Calculated properties

Calculations on the gas-phase reaction AlCl2Br → AlCl2 + Br with PBE0-D3(BJ) yield an Al-L bond length in the reactant (L = leaving ligand, bound through Br) of 2.220 Å, a total WMBO to the leaving ligand of 1.04, a relaxed force constant of the dissociating bond of 234 N/m, a q_Bader(leaving ligand) in the reactant of -0.77 e and a De to unrelaxed fragments of 420 kJ mol⁻¹.